formula; symmetry; case; functional; remark; result
C5H5* → cyclo[CCHCHCHCH]* + H* on Co/Si-terminated CoSi(100); -; -; RPBE//rev-vdW-DF2; the barrier may be too low, as DFT didn't follow the whole path; activation barrier from the adsorbed reactant 1.47 eV
polar Pca2₁ phase of Hf0.5Zr0.5O2 with 6.25 cat.% La and compensating vacancies on 1.56% of O sites; -; (111) film at -2% biaxial strain, one quasi-random Hf15Zr15La2O63 cell, lowest unconstrained path found for polarization reversal in 32 formula units; r2SCAN+rVV10; -; "volume per cation site (at the transition state) 33.14 Å³; calculated band gap (at the transition state) 4.19 eV"
the gas-phase reaction BH2(OMe) → BH + MeOH; -; -; PBE0-D3(BJ); "not checked against measurements; the saddle lies below the separated products"; "activation enthalpy at 298 K (one step) 454.5 kJ/mol; activation entropy at 298 K and 1 bar (one step) 12 J/(mol K)"
splitting of Al(C2H5)3F* into Al(C2H5)2F* + C2H5* on the mixed aluminum/rhodium-terminated RhAl(110) surface; -; -; harmonic transition-state theory on optB88-vdW//rev-vdW-DF2; "the same calculation in rev-vdW-DF2 missed its lab check on barriers; a bond is so stretched that an adsorbate may be little more than its pieces"; "log10 of the forward rate constant in s⁻¹ (200 °C) 12.4; log10 of the forward rate constant in s⁻¹ (300 °C) 12.6; log10 of the forward rate constant in s⁻¹ (400 °C) 12.7"
(benzene)(1,3-cyclohexadiene)ruthenium adsorbed on bare RuAl(110); -; coverage 1.00 per nm², intact; r2SCAN+rVV10; "partly dissociated, with a bond stretched by over 18%; at best metastable, as a reacted form is lower in r2SCAN+rVV10"; "shortest bond from adsorbate C to surface Ru 2.22 Å; shortest bond from adsorbate C to surface Al 2.31 Å; shortest bond from adsorbate Ru to surface Al 2.36 Å; shortest bond from adsorbate H to surface Ru 1.82 Å; largest change in Ru-C bond length on adsorption 1.662 Å; largest change in C-H bond length on adsorption 0.102 Å"
non-crystalline HfO2 with 6.7 surface OH groups per square nanometer; -; "reaction [C5H7O2]* + Ru(tmm)(CO)3 → [C5H7O2]Ru(tmm)(CO)2* + CO (Ru(tmm)(CO)3 = tricarbonyl(trimethylenemethane)ruthenium) at a full inhibitor layer of acetylacetone (enol) (bound by Hacac + OH* → C5H7O2* + H2O; 3.3 per nm²), 1.19 nm² cell"; r2SCAN+rVV10; one patch of a glass that a learned potential made; "Bader charge of the reacting O atom at the transition state -1.23 e; Bader charge of the reacting Ru atom at the transition state 0.88 e; Bader charge of the reacting C atom at the transition state 1.18 e"
tricarbonyl(2,3-dimethylbutadiene)ruthenium adsorbed on amorphous SiO2 with 2.1 OSiMe3 and 2.1 OH per nm²; -; coverage 0.69 per nm², intact; r2SCAN+rVV10; "one small patch, and a learned potential made the glass; the surface is metastable, as it has a lower form"; "deformation energy of the surface 0.02 eV; deformation energy of the adsorbate 0.01 eV; interaction energy of the deformed adsorbate and surface -0.78 eV; nonlocal dispersion term of the adsorption energy -0.58 eV"
reaction MoO(PhMe)* → Mo(PhMe)* + O* on Mo(110); -; -; rev-vdW-DF2; this method puts whole depositions too far uphill; reaction energy (each species adsorbed separately) -0.13 eV
monoclinic Ga2O3; -; H–S complex (H_i–S_O), charge +1, on the O site with 3 Ga at 1.84 to 1.94 Å, atom: S with 3 Ga at 2.19 to 2.30 Å and 1 O at 2.83 Å, part of the defect; HSE06 ΔSCF on r2SCAN geometries; such values missed their lab check, which had only other elements; core-level S 2p binding-energy shift (relative to S on O's site at charge 0) 0.43 eV
rutile TiO2 with 2 Ga_Ti and 1 V_O per 8-f.u. cell; -; lowest arrangement found, (110) film clamped to the lattice of RuO2, space group P1; DFT-LDA; "not checked against measurements; for one orientation of the dopants"; "strain energy relative to the stress-free cell 60.5 meV per formula unit; mean in-plane stress (positive if tensile) 2.8 GPa; strain imposed on the film's plane through the basal lattice constant (positive if tensile) -2.62 %; strain imposed on the film's plane through lattice constant c (positive if tensile) 4.46 %"
surface reaction CNH2_ads → CNH_ads + H_ads on single-crystal Ru(10-11); -; -; RPBE//rev-vdW-DF2; not checked against measurements; reaction energy (each species adsorbed separately) -0.07 eV
gaseous Ge(NMe2)3; -; name: tris(dimethylamido)germanium; r2SCAN-D4//ωB97X-D3(BJ); not checked against measurements; "vertical ionization energy 6.12 eV; adiabatic ionization energy 5.77 eV; vertical electron affinity 0.69 eV; adiabatic electron affinity 1.67 eV; anion vertical detachment energy 2.16 eV"
the aqueous cleavage of the Si-O bond of Si(OH)F2-OSiH3 (a cluster model of SiO2) by HF with acetic acid; -; 3 further explicit waters, etchant at 1 mol/L, its parts already together, associative path; r2SCAN-D4/SMD//B3LYP-D4; this method missed its lab check; "Gibbs energy barrier at 25 °C (largest rise from the reactants or any minimum reached first) 27.0 kJ/mol; log10 of the Eyring rate per bond in s⁻¹ (25 °C, 1 mol/L of preassociated etchant) 8.1"
perovskite BaTiO3 with 1 Y for Ti and 1 Nb for Ti in 8 formula units; -; lowest arrangement found, stress-free, space group Cm, pseudocubic axes a ≤ b ≤ c; PBEsol on r2SCAN+rVV10 geometries; not checked against measurements; "mean Born effective charge of Ba along a 2.77 e; mean Born effective charge of Ba along b 2.77 e; mean Born effective charge of Ba along c 2.84 e; mean Born effective charge of Ti along a 5.79 e; mean Born effective charge of Ti along b 5.79 e; mean Born effective charge of Ti along c 5.24 e"
diamond cubic Si; -; Pt–As complex (Pt_Si–As_Si), charge 0, spin 1/2, about Cs symmetry, nucleus: Si with 4 Si at 2.35 to 2.39 Å, 3.79 Å from the atom with the most spin, mean of 2 alike; PBEsol on HSE06 geometries; -; net spin on the atom (in its Voronoi cell) 0.023 electrons
clean C54-TiSi2(001); -; "surface Ti atom (bonded to 8 Si, and to I of the adsorbate; 0.1 Å above the adsorbate-free surface's top heavy atom; one of 2 alike) beside reacted SiH2I2 (split into SiH2 (on Si and Ti) and 2 × I (on Ti)), coverage 0.64 per nm²"; RPBE ΔSCF on r2SCAN+rVV10 geometries; "its lab check passed, but had no case like this; the thin slab distorts; the surface is metastable, as it has a lower form; its calibration, in a metal, may not carry over; other products may be lower"; core-level Ti 2p3/2 binding energy (from the Fermi level, calibrated to one measured line) 454.04 eV
Rb2SbBr6; Fm-3m; r2SCAN structure; r2SCAN meta-GGA; without dispersion, so weakly bound layers or chains may lie too far apart; "ballistic conductance per area (across the (001) plane) 0.102 ×10¹⁵ S/m²; ballistic conductance per area (across the (110) plane) 0.117 ×10¹⁵ S/m²; ballistic conductance per area (across the (111) plane) 0.123 ×10¹⁵ S/m²"
product complex for the gas-phase ligand-exchange reaction Ga(C2H5)3 + BH3 → GaH(C2H5)2 + BH2CH2CH3; -; singlet; ωB97X-D3(BJ); -; "entropy at 298 K and 1 bar relative to the separated reactants -155.0 J/(mol K); Ga-B distance (additional bond between the two reactants) 2.22 Å; Ga-B Mayer bond order (additional bond between the two reactants) 0.34; Ga-H distance (additional bond between the two reactants) 1.79 Å; Ga-H Mayer bond order (additional bond between the two reactants) 0.42; total Hirshfeld charge on the first reactant's atoms 0.18 e"
CH3CHO(ads) on CoSi2(110) with Co/Si termination; -; -; r2SCAN+rVV10//rev-vdW-DF2; the same calculation in rev-vdW-DF2 missed its lab check; "adsorption energy (negative if bound) -1.94 eV; formation energy (against CH4(g), H2O(g) and H2(g)) 0.93 eV"
β-Si3N4(0001) with 6.0 NH2 and 6.0 NH per nm²; -; etch step (*N)2(*NH)SiF + COF2(g) → (*N)2SiF2 + *NH(COF) (COF2 breaking the Si-N back bond (to *NH)), 1.50 nm² cell; ωB97M-V//r2SCAN+rVV10; "not checked against measurements; other bonds change too"; reaction energy (from the separated reactants to the product, at the best site found) 0.74 eV
substrate-free ZrO2 film 2 cation layers thick, cut parallel to the (111) plane of the monoclinic P21/c crystal; -; with 4 H2O taken up on each face per 49 Å² cell; r2SCAN+rVV10; not checked against measurements; change from the bulk in the spacing between cation layers 1 and 2 (counted from the surface, mean of both faces) 0.4 %
gas-phase reaction HF + cyclo[OSiH2OSiH2OSiH2OSiH2] → HOSiH2OSiH2OSiH2OSiH2F; -; "second reactant: a molecular model of a siloxane ring of four Si; surface modeled: silica"; r2SCAN-D4//ωB97X-D3(BJ); not checked against measurements; reaction enthalpy at 298 K -44.0 kJ/mol
wurtzite GaN; P63mc; Si on Ga's site next to interstitial N, charge 0, Cs symmetry, local vibrational mode: the 6th highest of 11; r2SCAN meta-GGA; may lie within the host's longitudinal optical band; "share of the mode's kinetic energy (on an N 1.79 Å from the defect's Si, the higher in share of 2 such) 0.35; share of the mode's kinetic energy (on the defect's Si) 0.18; share of the mode's kinetic energy (on an N 1.79 Å from the defect's Si, the lower in share of 2 such) 0.12"
a-In-Zn-O (cation ratio In:Zn = 1:2); -; O atom (bonded to 1 In and 3 Zn at 1.96 to 2.15 Å), defect-free, quenched sample 1; r2SCAN meta-GGA; "such values missed their lab check; a learned potential made the glass"; "quadrupole coupling C_Q of ¹⁷O -1.33 MHz; field-gradient asymmetry η 0.20"
4H-SiC; -; interstitial O atom (O_i), net spin 1 μB at charge +1 and 0 μB at charge 0, in a metastable form at charge 0; HSE06 + one-dimensional multiphonon theory; "the carrier changes its orbital on the way; from an extrapolated curve; such values missed their lab check badly, and real capture can be far faster"; "direct multiphonon capture cross-section at 300 K (hole capture at charge 0) 2.2e-17 cm²; direct multiphonon capture cross-section at 150 K (hole capture at charge 0) 1.3e-18 cm²; direct multiphonon capture cross-section at 450 K (hole capture at charge 0) 9.3e-17 cm²; direct multiphonon capture coefficient at 300 K (hole capture at charge 0) 2e-10 cm³/s; activation energy of the capture cross-section near 300 K (hole capture at charge 0) 0.10 eV"
reactant complex (RC) for the insertion reaction AlCl3 + SiCl2 → Al(SiCl3)Cl2 in the gas phase; -; singlet; PBE0-D3(BJ)//ωB97X-D3(BJ); not checked against measurements; enthalpy at 298 K relative to the separated reactants -95.4 kJ/mol
gaseous Zr(NHMe)(OMe)3⁻; -; doublet, anion of: trimethoxo(methylamido)zirconium; ωB97X-D3(BJ); the ion is at best metastable; "Zr-N distance 2.106 Å; shortest Zr-O distance (center to ligand) 1.998 Å; longest Zr-O distance (center to ligand) 2.021 Å; smallest N-Zr-O angle 91 degrees; largest N-Zr-O angle 130 degrees; smallest O-Zr-O angle 93 degrees"
clean Si(001)-(2×1) apart from the reaction site; -; reaction F* + H* → HF(g) (recombinative desorption) at the two atoms of one dimer (Ge-F and Ge-H), 2.36 nm² cell; transition-state theory on HSE06-D3(BJ)//r2SCAN+rVV10; r2SCAN+rVV10 missed its lab check on barriers; "log10 of the rate constant of crossing the barrier in s⁻¹ (400 °C) 0.4; log10 of the rate constant of crossing the barrier in s⁻¹ (600 °C) 3.3; log10 of the rate constant of crossing the barrier in s⁻¹ (800 °C) 5.2; log10 of the rate constant of crossing the barrier in s⁻¹ (1000 °C) 6.5"
isolated neutral Sc–Pd diatomic system; -; lowest electronic state found, classical scattering by the repulsive part of the potential, by centre-of-mass energy; scalar-relativistic MP2; "not checked against measurements; far from CCSD(T), as second order isn't enough"; "momentum-transfer cross section (at 100 eV) 3.80 Å²; momentum-transfer cross section (at 300 eV) 2.42 Å²; momentum-transfer cross section (at 1000 eV) 1.36 Å²; momentum-transfer cross section (at 3000 eV) 0.689 Å²"
the gas-phase dissociative electron attachment e⁻ + GaF3(C2H4) → GaF2(C2H4) + F⁻; -; -; B2GP-PLYP-D3(BJ)//ωB97X-D3(BJ); not checked against measurements; thermochemical threshold energy at 0 K 1.93 eV
low-density amorphous InGaZnO4 (5.53 g/cm³); -; "Ga atom (neighbours O at 1.80, 1.81 and 1.85 Å; nearest metal In at 3.01 Å; 1.34 Å from the defect) at an O vacancy (charge +1; the missing O was bonded to 2 In and 1 Ga; nearest metals Ga at 1.3 Å, In at 1.9 Å, In at 2.7 Å, Ga at 3.3 Å and Zn at 3.6 Å)"; r2SCAN meta-GGA; "a learned potential made the glass; this form is never the stable one in HSE06"; "net s spin on the atom (in its PAW sphere) 0.045 electrons; net p spin on the atom (in its PAW sphere) 0.073 electrons; net d spin on the atom (in its PAW sphere) 0.014 electrons"
B1-phase GaN with Mg occupying 12.5% and Hf occupying 12.5% of cation sites; -; stress-free, one quasi-random Ga36Mg6Hf6N48 cell; r2SCAN meta-GGA; the same calculation in HSE06 missed its lab check; calculated band gap (counting any defect levels) 1.98 eV